Within PET-OMAD-S (machine-learned potential), AlGa2NP2 (I-4m2) is found to have a stiffness matrix element C44 of 66.11 GPa, an isotropic Poisson ratio (VRH) of 0.288, an empirical-model Hv of 7.692 GPa, a polycrystalline longitudinal sound velocity of 6.567 km s⁻¹, a transverse sound velocity v_t of the polycrystalline aggregate of 3.586 km s⁻¹ and a θ_D from elastic constants of 463.6 K.